DFT results

DFT-LDA run on PtSnS2SeTe [Cm] (remark: doubtful: it includes the strain energy of another functional's geometry) finished: ΔE_mix vs. Cm Pt2S2SeTe and Cm Sn2S2SeTe = -34.18 meV atom⁻¹